NH2/OH/NH-terminated a-Si2N2O (1.7, 3.4 and 3.4 groups/nm², respectively), etch step (*NH)2(*O)SiF + HF(g) → (*NH)2SiF2 + *OH (HF breaking the Si-O back bond, with a neighbouring group of the surface as the proton's relay), reactant geometry at the Si center: r(Si-F) = 1.59 Å, r(Si-O) = 1.64 Å, r(Si-N) = 1.69, 1.71 Å, the 1.64 Å bond dissociates, in-plane cell area 1.18 nm²; HSE06-D3(BJ)//r²SCAN+rVV10 (remark: one patch of a glass that a learned potential made; one site of one small amorphous model; the surface is metastable, as it has a lower form); calculated electronic band gap of the thin slab prior to the step, with surface states included 5.19 eV; slab valence band maximum (VBM) including surface states, relative to vacuum, before reaction -6.20 eV; lowest unoccupied level of the slab relative to the vacuum level before reaction -1.01 eV
clean c-TaN(100) with a distorted structure, F atom (bonded to W) of intact adsorbed WF6, areal coverage of 0.65 per square nanometer; r²SCAN ΔSCF on r²SCAN+rVV10 geometries (remark: its lab check passed, but had no case like this; the thin slab distorts; the surface is metastable, as it has a lower form; a lower magnetic state wasn't used; the slab is probably too thin, so it may be 0.4 eV off; a bond of the surface opens); BE(F 1s) relative to the Fermi edge with single-line experimental calibration 683.45 eV
Mo(110) with no preadsorbed species, gain peak (mostly the Si-H stretch of SiH bonded to four Mo) in the infrared difference spectrum (after less before, reacting groups only, field normal to the surface, 20 cm-1 line width) of the step SiH2* → SiH* + H* (earlier: SiH4 dissociates at its bond to H, then the fragment gives H to the face), 1.1 nm² surface cell; r²SCAN+rVV10 (remark: not checked against measurements; the product may have lower forms); IR intensity gained per cell (single-line equivalent at equal height) 34 km/mol
a single Mn adatom at a close-packed step of Ir(100); transition-state theory on RPBE with r²SCAN+rVV10's prefactor (remark: the same calculation in r2SCAN+rVV10 missed its lab check on barriers); downhill hop rate across the step edge, per path, 25 °C 0.00016 s⁻¹; downhill hop rate across the step edge, per path, 100 °C 0.32 s⁻¹; downhill hop rate across the step edge, per path, 250 °C 1800 s⁻¹; downhill hop rate across the step edge, per path, 400 °C 220000 s⁻¹
the reaction CH3CH* → CH2CH* + H* on Al-terminated D023-ZrAl3(110); RPBE//rev-vdW-DF2; intrinsic activation energy of the surface step, from the adsorbed reactant 1.35 eV
a bilayer of GaSe-type In2SSe (S-In-In-Se from the bottom) on GaSe-type In2SSe (Se-In-In-S from the bottom) sliding from AbbA BccB to AbbA CaaC stacking, sites lettered from the bottom, anions in capitals; r²SCAN+rVV10 (remark: not checked against measurements); E_DW (shear wall, FK model) 0.733 eV/nm; tensile-type domain boundary energy (Frenkel-Kontorova) 1.236 eV/nm; domain wall (DW) width (tensile type, Frenkel-Kontorova estimate) 5.48 nm
3C-SiC, Sc_Si defect, μ_tot(q = 0) = 1 μB, μ_tot(q = -1) = 0 μB; DD-r²SCAN; acceptor ionization energy (0/-1) 0.73 eV; trap depth E_c − E_t (0/-1) 1.87 eV [observed: SiC (6H, P63mc): defect level above the valence band = 0.55 eV (for Sc, acceptor, thermal ionisation energy, one of two values, Hall or admittance spectroscopy); SiC (phase not stated): defect level above the valence band = 0.5 eV (for Sc, acceptor, thermal activation energy at low concentration)]
amorphous In-Ga-Zn-O (In:Ga:Zn = 1:4:1), O atom (bonded to 3 Ga and 1 Zn; 3.13 Å from the defect) at an O vacancy (charge 0; the missing O was bonded to 1 In, 2 Ga and 1 Zn; nearest metals Ga at 1.5 Å, Zn at 1.7 Å, Ga at 2.3 Å, In at 2.3 Å and Ga at 3.5 Å); r2SCAN (remark: such values missed their lab check; a learned potential made the glass; the sign means little, as η is near 1); oxygen-17 quadrupolar coupling C_Q 3.12 MHz; quadrupolar asymmetry parameter η_Q 0.97